[ωB97X-D3(BJ)] homogeneous gas reaction SiHCl3 + H → SiCl3 + H2 (abstraction by H): r(H-H) for the newly formed bond in product 2 = 0.76 Å, Mayer bond order of the newly formed hydrogen–hydrogen bond in the second product = 1.00
[rev-vdW-DF2] Pt_Rh in the outermost atomic layer of Rh(100): Pt z-coordinate relative to the top atoms of the clean slab (positive towards vacuum) = 0.06 Å, Pt displacement from the ideal lattice site = 0.06 Å, shortest Pt–Rh distance = 2.69 Å, Bader charge on Pt = -0.30 e, maximum host-atom displacement = 0.02 Å
[optB88-vdW//rev-vdW-DF2] hfac adsorbed on Ru(0001), hfac: hexafluoroacetylacetonate (remark: the same calculation in rev-vdW-DF2 missed its lab check): formation energy with H2O(g), CH4(g), HF(g) and H2(g) as reference species = 7.37 eV
[rev-vdW-DF2//r²SCAN+rVV10] GaMe3 adsorbed on β-Si3N4(0001) with 6.0 NH2 and 6.0 NH per nm², adsorbed without dissociation, 0.67/nm² (remark: not checked against measurements): adsorption energy (negative if bound) = -0.89 eV
[scalar-relativistic LDA] Te–Hf pair (neutral atoms, isolated), state: lowest found, energy reference: free atoms (remark: not checked against measurements): interaction potential at an internuclear distance of 0.9 Å = 444.7 eV, interaction potential at an internuclear distance of 1 Å = 283.6 eV
[HSE06 ΔSCF on r²SCAN+rVV10 geometries] amorphous Al2O3 with 7.2 OH per nm², C atom (bonded to 3 H and C; one of 3 alike) of intact adsorbed GaEt3, coverage 0.90 per nm² (remark: its lab check passed, but had no case like this; one small patch, and a learned potential made the glass; the surface is metastable, as it has a lower form): C 1s BE (vs. E_vac of the adsorbate-free surface, one-point calibration to experiment) = 289.24 eV
[PBEsol on r²SCAN geometries] Zn interstitial in a-LaAlO3, electron chemical potential at midgap (remark: not checked against measurements; a learned potential made the glass): most stable charge state = 2 e
[LAK on r²SCAN geometries] amorphous InGaZnO4 with a low mass density of 5.53 g cm⁻³, O atom (bonded to 1 In and 2 Zn; 3.50 Å from the defect) at an O vacancy holding one H (charge -1; as H on metal; the missing O was bonded to 2 In and 1 Ga; nearest metals In at 1.4 Å, In at 2.1 Å, Ga at 2.7 Å, Ga at 3.2 Å and Zn at 3.2 Å) (remark: such values missed their lab check; a learned potential made the glass; it may ionize in a larger cell; metals trap two of the electrons, and in HSE06 such forms are almost never as stable as charge +1): ¹⁷O quadrupole coupling constant (C_Q) = 4.25 MHz
[RPBE ΔSCF on r²SCAN+rVV10 geometries] Ir(111) surface with a 1/4 ML (2×2) oxygen overlayer in fcc hollow sites, Cl atom (in Cl5W; bonded to W; Cl-W 2.32 Å) of reacted WCl6 (split into Cl5W (on Ir and O) and Cl (on Ir)), θ = 0.98 nm⁻² (remark: its lab check passed, but had no case like this; other products may be lower): EB(Cl 2p3/2) (EF = 0, calibrated to one experimental line) = 197.79 eV
[PBE0-D3(BJ)/SMD//B3LYP-D4] reaction in which water breaks the Si-Cl bond of aqueous SiCl3-Cl, associative reaction in pure water with 3 more waters included explicitly, alternative to the lowest route found (remark: this method missed its lab check): ΔG‡ at 25 °C (maximum rise in G from the reactants or any prior minimum) = 51.3 kJ/mol
[r2SCAN meta-GGA] an extra H atom in amorphous TiSi, mean over cells, without zero-point energy (remark: not checked against measurements; a learned potential made the glass): dissolution energy per atom from gaseous H2 at the most stable site = -0.50 eV
[transition-state theory on RPBE//r²SCAN+rVV10] (110) surface of tungsten carrying 0.9 F per nm² on the terrace, etch step *WO + *F → WOF(g) (the W is an adatom, and takes F from the terrace), simulation cell with a 1.13 nm² cross-section parallel to the surface (remark: not checked against measurements; the products lie above the transition state): log10 of the barrier-crossing rate constant in s⁻¹ at 25 °C = -2.9, log10 of the barrier-crossing rate constant in s⁻¹ at 250 °C = 3.9, log10 of the barrier-crossing rate constant in s⁻¹ at 600 °C = 7.5
[DFT (PBEsol)] anatase TiO2:Sr,H (1 Sr replacing Ti, 2 interstitial H, 8-formula-unit cell), lowest-energy configuration found, zero stress, space group P2, axes of the ideal anatase cell with a ≤ b (remark: not checked against measurements; includes local shifts around the defects): polar displacement parallel to a averaged over titanium sites = 0.029 Å, average polar shift of Ti in the b direction = 0.029 Å, mean Ti polar displacement ⟨uc⟩ = 0.000 Å, polarization P from ionic displacements and formal charges = 3.2 μC/cm²
[r²SCAN+rVV10] Si(110) surface with each topmost Si atom capped by one hydrogen atom, reaction Si-H* + SiHCl3 → Si-Cl* + SiH2Cl2, cell footprint 1.25 nm²: d_Si-Cl (new bond, product state) = 2.09 Å
[r²SCAN+rVV10 on rescaled rev-vdW-DF2 geometries] Pt in place of one Si atom in the top plane of the Ru/Si-terminated CsCl-type RuSi(110) surface (remark: the same calculation in rev-vdW-DF2 missed its lab check on pure metals): ΔE_sub (Pt from Pt(s), Si to Si(s)) = 1.59 eV, segregation energy E_seg with respect to the same type of site at a depth of 4.2 Å (negative if this site is favoured) = -1.19 eV
[ωB97M(2)//PBE0-D3(BJ)] gas-phase reaction SnH3(OiPr) → SnH2(OiPr) + H: bond dissociation enthalpy at 298 K = 310.5 kJ/mol
[transition-state theory on ωB97M-V//r²SCAN+rVV10] methylated amorphous SiO2 as a model for SiOCH, with 2.8 Si–CH3 nm⁻² and 1.4 OH nm⁻², dicarbonyl(cyclopentadienyl)cobalt adsorbed, supercell area 1.45 nm², p_gas = 10 Pa (remark: not checked against measurements; one patch of a glass that a learned potential made; the slab may have a lower form): lg θeq for molecular adsorption at 250 °C, with no reactions considered = -6.6
[optB88-vdW//rev-vdW-DF2] cyclo[BBB] adsorbed on Mo(110) (remark: the same calculation in rev-vdW-DF2 missed its lab check): E_f (vs. BH3(g), H2(g)) = -2.58 eV
[B2GP-PLYP-D3(BJ)//ωB97X-D3(BJ)] splitting of a free SbH3 molecule into neutral SbH2 and H fragments (remark: not checked against measurements): bond strength (BDE, 0 K) = 2.70 eV
[DFT (PBEsol)] wurtzite AlN with Y on 8.33% of the cation sites, with the dopants confined to every second basal plane, stress-free, Al44Y4N48 cell (remark: the same calculation in r2SCAN+rVV10 missed its lab check): square of the thickness-mode electromechanical coupling factor kt = 8.9 %
[RPBE-D3//r²SCAN+rVV10] imidazole adsorbed on amorphous Si2N2O with 1.7 NH2, 3.4 OH and 3.4 NH per nm², adsorbed without dissociation, 0.85/nm² (remark: not checked against measurements; one small patch, and a learned potential made the glass; the surface is metastable, as it has a lower form): adsorption energy (negative if bound) = -0.72 eV
[DD-RSH-CAM] wurtzite zinc(II) oxide, Zn-site B (remark: a further charge may be stable; this method missed its lab check): maximum stable charge state = 1 e, lowest stable charge state q = 0.00 e
[DFT-LDA] rutile TiO2 with 1 Mg for Ti and 1 O vacancy in 8 formula units, lowest arrangement found, (101) film clamped to the lattice of RuO2, space group P1 (remark: not checked against measurements; for one orientation of the dopants): strain energy relative to the unstrained cell = 20.0 meV per formula unit, average in-plane stress (tensile positive) = -5.6 GPa, in-plane misfit strain from the basal lattice constant (tensile positive) = -2.95 %, strain applied to the film plane via the c lattice parameter (tension positive) = 4.24 %
[PBE0-D3(BJ)] gaseous MgCl(SMe): magnitude of the dipole moment = 1.70 D, E(HOMO) = -6.81 eV, calculated HOMO/LUMO gap, ΔEH-L = 5.26 eV, zero-point vibrational energy = 105.4 kJ/mol, standard molar entropy at 298 K = 343 J/(mol K), harmonic wavenumber of the strongest infrared band = 584 1/cm
[ωB97M-V//ωB97X-D3(BJ)] the gas-phase dissociation Sn(SMe)4⁻ → Sn(SMe)3⁻ + SMe (remark: not checked against measurements): energy change on dissociation at 0 K = 1.02 eV
[RPBE-D3//r²SCAN+rVV10] EtSH adsorbed on hydroxylated anatase TiO2(001), with 4.7 terminal OH per nm², coverage 0.78 per nm², intact (remark: not checked against measurements; the real surface's reconstruction is left out): adsorption energy (negative if bound) = -0.56 eV
[HSE06 hybrid DFT] interstitial H near the interface of amorphous HfO2 on amorphous SiO2, 5.5 Å into the amorphous HfO2 from interface 2, bonded to 1 O at charge +2, bonded to 3 Hf at charge -1 (remark: one site in one model; the H stays a proton, with its electrons on the stack's own atoms; this method missed its lab check): isotropic HFCC (177Hf) of the atom with the largest spin population, charge state 0 = -51.1 MHz
[HSE06 hybrid DFT] B4C in Cm, Sn dopant on a C site (Sn_{C}), 2a site, CN = 6 (B), d_avg = 1.74 Å: nearest-neighbor Sn-B distance (charge state +1) = 1.92 Å, off-center displacement of Sn (charge state +1) = 0.37 Å, nearest-neighbor Sn-B distance (charge state 0) = 1.92 Å, off-center displacement of Sn (charge state 0) = 0.33 Å, nearest-neighbor Sn-B distance (charge state -2) = 1.97 Å, off-center displacement of Sn (charge state -2) = 0.44 Å
[TASK on r²SCAN geometries] GaAs in P63mc, (0001) I1 intrinsic stacking fault, image separation of 49 Å (remark: not checked against measurements; a shift away from the gap comes only from the repetition): calculated BGN = -0.003 eV, valence band edge shift with respect to the perfect crystal = -0.005 eV, conduction band offset relative to the perfect crystal (positive upward) = -0.002 eV
[r²SCAN+rVV10//rev-vdW-DF2] Mo(C6H6)(NH2)* → Mo(C6H6)* + NH2* on the Mo/N-terminated β-Mo2N(001) surface (remark: the same calculation in rev-vdW-DF2 missed its lab check): transition-state energy relative to the adsorbed reactant = 0.68 eV
[PBEsol + a wind-force scattering model] Al in Fm-3m, jump of one solute Cu atom into a neighboring Al vacancy, 2.83 Å jump with fractional vector 0, 0.5, 0.5 (remark: the same calculation in r2SCAN missed its lab check): wind effective valence times resistivity, K, with the current parallel to the atomic jump (negative sign for a wind force along the electron flow) = -93 uOhm cm
[PBEsol ΔSCF on r²SCAN geometries] diamond-cubic Ge, N-Si pair (N_{Ge}–Si_{Ge}), at the measured lattice, charge -1, atom: Si with 1 N at 1.77 Å and 3 Ge at 2.40 to 2.50 Å, part of the defect (remark: such values missed their lab check; one k-point can split like atoms by about 0.3 eV; the frozen core may make Si's shifts 10 to 20% too large): Si 2p core-level binding energy shift relative to substitutional Si on the Ge site in charge state 0 = 0.39 eV